Simulation summary

We ran r2SCAN on RuWO4 (P-421m) and found that its bulk elastic modulus is 280 GPa.

We ran r2SCAN+U on Mn3Al2Si3O12 (Ia-3d) and found that its D_calc is 4.19 g/cm3 and its energy relative to the most stable decomposition products is -19 meV/atom. Experimentally, it has a density of 4.18 g/cm³ (spessartite garnet, mineral specific gravity).

When Cu4O (C2/c) is calculated with r2SCAN, the mean atomic volume is 11.1 Å³ per atom.

We ran r2SCAN on SrAgAuGe (Amm2) and found that its formation energy per atom is -0.51 eV atom⁻¹.

When Bi3RhZrIr3O14 (C2/m) is calculated with r2SCAN, the modulus of rigidity is 96 GPa and the tensile modulus is 250 GPa.

We ran r2SCAN+rVV10 on HfTiSe3 (C2/m) and found that its net magnetic moment μ is 0.00 Bohr magnetons per atom.

We ran r2SCAN+rVV10 on 2H-SiC (P63mc) and found that its net magnetic moment μ is 0.00 Bohr magnetons per atom.

We ran r2SCAN on ZnSiN2 (I-42d) and found that its D_calc is 4.93 g/cm3, its energy relative to the most stable decomposition products is 7 meV/atom and its cohesive energy is 4.89 eV atom⁻¹.

When a (110) slab of MnFeN2 (I-42d) is calculated with r2SCAN, the electron work function is 4.49 eV.

We ran r2SCAN+rVV10 on AuInMoS4 (P2) and found that its formation energy per atom is -0.66 eV atom⁻¹.

We ran r2SCAN on TaV2C2 (R-3m) and found that its D_calc is 9.29 g/cm3, its energy relative to the most stable decomposition products is 86 meV/atom, its cohesive energy is 7.08 eV atom⁻¹ and its D(E_F) is 0.43 per eV per atom.

When Fe2CrRuO6 (R3) is calculated with r2SCAN+U, the maximum local moment m_max is 3.87 μ_B, the volume magnetization μ_0M is 0.23 T and the energy gain of the FM state over the most stable alternative spin configuration is -88 meV per magnetic atom.

When Ni3CuCd4Zn4 (Amm2) is calculated with r2SCAN+rVV10, the bulk elastic modulus is 120 GPa.

When Ag2CrSi (P4/nmm) is calculated with r2SCAN (remark: the magnetic order is undecided), the maximum local moment m_max is 3.27 μ_B, the volume magnetization μ_0M is 0.08 T and the magnitude of the spin polarisation of the Fermi-level density of states is 22 %.

When VNiSi2 (P2_1) is calculated with r2SCAN, the formation energy per atom is -0.40 eV atom⁻¹.

When Ti2Ge2O5 (Pmma) is calculated with r2SCAN+U, the net magnetic moment μ is 0.00 Bohr magnetons per atom.

When RuSiO4 (P-42_1m) is calculated with r2SCAN, the formation energy per atom is -1.98 eV atom⁻¹.

When Ga3Br5 (P1) is calculated with r2SCAN+rVV10, the formation energy per atom is -0.74 eV atom⁻¹.

We ran r2SCAN+U on In2CrO3 (P2_1/c) and found that its formation energy per atom is -1.73 eV atom⁻¹.

We ran r2SCAN+U+rVV10 on CoSnO4 (P2/m) and found that its maximum local moment m_max is 0.95 μ_B, its volume magnetization μ_0M is 0.00 T and its energy gain of the FM state over the most stable alternative spin configuration is -8 meV per magnetic atom.

When ScNb3Fe3CoAl16 (P4mm) (double counting: fixed, bands: pbesol, kelvin: 600) is calculated with PBEsol+DMFT at 600 K with a fixed double counting, the magnetic-ion share of the DMFT DOS at the gap edge where that share is smaller (0 if gapless or if a wide band sets the gap) is 0.00 %.

We ran r2SCAN on Ti9Mo3Al4 (Pm-3m) and found that its mean atomic volume is 16.1 Å³ per atom.

When CaY2Te4 (P2/m) is calculated with r2SCAN+rVV10, the bulk elastic modulus is 37 GPa.

We ran HSEsol on double perovskite Cs2AgInF6 (Fm-3m) (species: Ag) and found that its energy to give off solid Ag is 0.91 eV per Ag atom and its first-stage gravimetric silver release capacity is 9.0 %.